{"compound": "BaBiAs", "space_group": "C2/m", "method": "r2SCAN+rVV10", "interband part of Im ε(ω) at a photon energy of 0.5 eV": 38, "interband part of Im ε(ω) at a photon energy of 0.75 eV": 28, "interband part of Im ε(ω) at a photon energy of 1 eV": 21, "interband part of Im ε(ω) at a photon energy of 1.25 eV": 15, "interband part of Im ε(ω) at a photon energy of 1.5 eV": 16, "interband part of Im ε(ω) at a photon energy of 2 eV": 11}
{"compound": "Ba5Rh2Ag", "space_group": "I4/mcm", "method": "r2SCAN", "interband part of Im ε(ω) at a photon energy of 0.5 eV": 46, "interband part of Im ε(ω) at a photon energy of 0.75 eV": 30, "interband part of Im ε(ω) at a photon energy of 1 eV": 23, "interband part of Im ε(ω) at a photon energy of 1.25 eV": 19, "interband part of Im ε(ω) at a photon energy of 1.5 eV": 20, "interband part of Im ε(ω) at a photon energy of 2 eV": 18}
{"compound": "La2Pt2Ge", "space_group": "Immm", "method": "r2SCAN", "interband part of Im ε(ω) at a photon energy of 0.5 eV": 47, "interband part of Im ε(ω) at a photon energy of 0.75 eV": 35, "interband part of Im ε(ω) at a photon energy of 1 eV": 24, "interband part of Im ε(ω) at a photon energy of 1.25 eV": 26, "interband part of Im ε(ω) at a photon energy of 1.5 eV": 24, "interband part of Im ε(ω) at a photon energy of 2 eV": 21}
{"compound": "YPt4CuGa2", "space_group": "R-3m", "method": "r2SCAN", "interband part of Im ε(ω) at a photon energy of 0.5 eV": 66, "interband part of Im ε(ω) at a photon energy of 0.75 eV": 36, "interband part of Im ε(ω) at a photon energy of 1 eV": 42, "interband part of Im ε(ω) at a photon energy of 1.25 eV": 35, "interband part of Im ε(ω) at a photon energy of 1.5 eV": 24, "interband part of Im ε(ω) at a photon energy of 2 eV": 19}
{"compound": "EuGdMg2", "space_group": "P4/mmm", "method": "r2SCAN", "interband part of Im ε(ω) at a photon energy of 3 eV": 11, "interband part of Im ε(ω) at a photon energy of 5 eV": 3.4}
{"compound": "MgTi5Rh6", "space_group": "Immm", "method": "r2SCAN", "interband part of Im ε(ω) at a photon energy of 3 eV": 23, "interband part of Im ε(ω) at a photon energy of 5 eV": 12}
{"compound": "Ni2RhPdSi2", "space_group": "P4mm", "method": "r2SCAN", "interband part of Im ε(ω) at a photon energy of 3 eV": 15, "interband part of Im ε(ω) at a photon energy of 5 eV": 9.2}
{"compound": "La3Tl2Sn5", "space_group": "Cmmm", "method": "r2SCAN", "interband part of Im ε(ω) at a photon energy of 3 eV": 13, "interband part of Im ε(ω) at a photon energy of 5 eV": 7.1}
{"compound": "Ti2W2Rh", "space_group": "I4/mmm", "method": "r2SCAN", "interband part of Im ε(ω) at a photon energy of 3 eV": 19, "interband part of Im ε(ω) at a photon energy of 5 eV": 15}
{"compound": "TaPd9Zn2", "space_group": "P4/mmm", "method": "r2SCAN", "interband part of Im ε(ω) at a photon energy of 0.5 eV": 65, "interband part of Im ε(ω) at a photon energy of 0.75 eV": 42, "interband part of Im ε(ω) at a photon energy of 1 eV": 29, "interband part of Im ε(ω) at a photon energy of 1.25 eV": 26, "interband part of Im ε(ω) at a photon energy of 1.5 eV": 28, "interband part of Im ε(ω) at a photon energy of 2 eV": 41}
{"compound": "Ti3Co4Sn", "space_group": "P4/mmm", "method": "r2SCAN", "interband part of Im ε(ω) at a photon energy of 0.5 eV": 19, "interband part of Im ε(ω) at a photon energy of 0.75 eV": 20, "interband part of Im ε(ω) at a photon energy of 1 eV": 14, "interband part of Im ε(ω) at a photon energy of 1.25 eV": 12, "interband part of Im ε(ω) at a photon energy of 1.5 eV": 15, "interband part of Im ε(ω) at a photon energy of 2 eV": 26}
{"compound": "PdAu2Sn2", "space_group": "C2/c", "method": "r2SCAN", "interband part of Im ε(ω) at a photon energy of 3 eV": 11, "interband part of Im ε(ω) at a photon energy of 5 eV": 5.8}
{"compound": "Y2AlSiC", "space_group": "P21/m", "method": "r2SCAN", "interband part of Im ε(ω) at a photon energy of 3 eV": 12, "interband part of Im ε(ω) at a photon energy of 5 eV": 9.0}
{"compound": "PdPtAu4", "space_group": "Amm2", "method": "r2SCAN", "interband part of Im ε(ω) at a photon energy of 3 eV": 11, "interband part of Im ε(ω) at a photon energy of 5 eV": 5.2}
{"compound": "BaSrPdSi3", "space_group": "Fmmm", "method": "r2SCAN", "interband part of Im ε(ω) at a photon energy of 3 eV": 12, "interband part of Im ε(ω) at a photon energy of 5 eV": 6.0}
{"compound": "YIrGa4", "space_group": "Cmcm", "method": "r2SCAN", "interband part of Im ε(ω) at a photon energy of 3 eV": 17, "interband part of Im ε(ω) at a photon energy of 5 eV": 7.6}
{"compound": "NbFeRuSn", "space_group": "F-43m", "method": "r2SCAN", "interband part of Im ε(ω) at a photon energy of 0.5 eV": 55, "interband part of Im ε(ω) at a photon energy of 0.75 eV": 31, "interband part of Im ε(ω) at a photon energy of 1 eV": 21, "interband part of Im ε(ω) at a photon energy of 1.25 eV": 28, "interband part of Im ε(ω) at a photon energy of 1.5 eV": 24, "interband part of Im ε(ω) at a photon energy of 2 eV": 24}
{"compound": "Hf2N", "space_group": "P42/mnm", "method": "r2SCAN", "interband part of Im ε(ω) at a photon energy of 0.5 eV": 17, "interband part of Im ε(ω) at a photon energy of 0.75 eV": 20, "interband part of Im ε(ω) at a photon energy of 1 eV": 23, "interband part of Im ε(ω) at a photon energy of 1.25 eV": 21, "interband part of Im ε(ω) at a photon energy of 1.5 eV": 16, "interband part of Im ε(ω) at a photon energy of 2 eV": 12}
{"compound": "La6As3P2Te", "space_group": "C2/m", "method": "r2SCAN+rVV10", "interband part of Im ε(ω) at a photon energy of 3 eV": 7.8, "interband part of Im ε(ω) at a photon energy of 5 eV": 7.8}
{"compound": "YPt3Sn", "space_group": "I4mm", "method": "r2SCAN", "interband part of Im ε(ω) at a photon energy of 3 eV": 12, "interband part of Im ε(ω) at a photon energy of 5 eV": 6.3}
{"compound": "Y8ZnSe4S3", "space_group": "R-3m", "method": "r2SCAN", "interband part of Im ε(ω) at a photon energy of 3 eV": 3.9, "interband part of Im ε(ω) at a photon energy of 5 eV": 5.3}
{"compound": "Sc2FeAgC", "space_group": "P4/mmm", "method": "r2SCAN", "interband part of Im ε(ω) at a photon energy of 0.5 eV": 54, "interband part of Im ε(ω) at a photon energy of 0.75 eV": 33, "interband part of Im ε(ω) at a photon energy of 1 eV": 17, "interband part of Im ε(ω) at a photon energy of 1.25 eV": 13, "interband part of Im ε(ω) at a photon energy of 1.5 eV": 13, "interband part of Im ε(ω) at a photon energy of 2 eV": 14}
{"compound": "Sc3Ru2RhSn3", "space_group": "P-62m", "method": "r2SCAN", "interband part of Im ε(ω) at a photon energy of 0.5 eV": 71, "interband part of Im ε(ω) at a photon energy of 0.75 eV": 19, "interband part of Im ε(ω) at a photon energy of 1 eV": 18, "interband part of Im ε(ω) at a photon energy of 1.25 eV": 16, "interband part of Im ε(ω) at a photon energy of 1.5 eV": 14, "interband part of Im ε(ω) at a photon energy of 2 eV": 19}
{"compound": "Pd6AgBi2", "space_group": "C2/m", "method": "r2SCAN", "interband part of Im ε(ω) at a photon energy of 3 eV": 12, "interband part of Im ε(ω) at a photon energy of 5 eV": 6.7}
{"compound": "La2Cu3InSn4", "space_group": "P-4m2", "method": "r2SCAN", "interband part of Im ε(ω) at a photon energy of 0.5 eV": 60, "interband part of Im ε(ω) at a photon energy of 0.75 eV": 44, "interband part of Im ε(ω) at a photon energy of 1 eV": 34, "interband part of Im ε(ω) at a photon energy of 1.25 eV": 30, "interband part of Im ε(ω) at a photon energy of 1.5 eV": 28, "interband part of Im ε(ω) at a photon energy of 2 eV": 24}
{"compound": "Nb3V8Mo", "space_group": "P3m1", "method": "r2SCAN", "interband part of Im ε(ω) at a photon energy of 0.5 eV": 66, "interband part of Im ε(ω) at a photon energy of 0.75 eV": 52, "interband part of Im ε(ω) at a photon energy of 1 eV": 54, "interband part of Im ε(ω) at a photon energy of 1.25 eV": 47, "interband part of Im ε(ω) at a photon energy of 1.5 eV": 47, "interband part of Im ε(ω) at a photon energy of 2 eV": 39}
{"compound": "InSn2Bi", "space_group": "R3m", "method": "r2SCAN+rVV10", "interband part of Im ε(ω) at a photon energy of 0.5 eV": 131, "interband part of Im ε(ω) at a photon energy of 0.75 eV": 74, "interband part of Im ε(ω) at a photon energy of 1 eV": 50, "interband part of Im ε(ω) at a photon energy of 1.25 eV": 35, "interband part of Im ε(ω) at a photon energy of 1.5 eV": 28, "interband part of Im ε(ω) at a photon energy of 2 eV": 20}
{"compound": "Sr2NiRh3Ga4", "space_group": "P-4m2", "method": "r2SCAN", "interband part of Im ε(ω) at a photon energy of 3 eV": 8.7, "interband part of Im ε(ω) at a photon energy of 5 eV": 3.7}
{"compound": "La3Ru2Ge4", "space_group": "C2/m", "method": "r2SCAN", "interband part of Im ε(ω) at a photon energy of 3 eV": 13, "interband part of Im ε(ω) at a photon energy of 5 eV": 9.3}
{"compound": "ScAgSi", "space_group": "Pnma", "method": "r2SCAN", "interband part of Im ε(ω) at a photon energy of 0.5 eV": 17, "interband part of Im ε(ω) at a photon energy of 0.75 eV": 18, "interband part of Im ε(ω) at a photon energy of 1 eV": 23, "interband part of Im ε(ω) at a photon energy of 1.25 eV": 27, "interband part of Im ε(ω) at a photon energy of 1.5 eV": 30, "interband part of Im ε(ω) at a photon energy of 2 eV": 27}
{"compound": "ZrCo2Zn", "space_group": "Fm-3m", "method": "r2SCAN", "interband part of Im ε(ω) at a photon energy of 3 eV": 14, "interband part of Im ε(ω) at a photon energy of 5 eV": 8.1}
{"compound": "Sn4SbAsTe2", "space_group": "P2/m", "method": "r2SCAN+rVV10", "interband part of Im ε(ω) at a photon energy of 3 eV": 12, "interband part of Im ε(ω) at a photon energy of 5 eV": 2.7}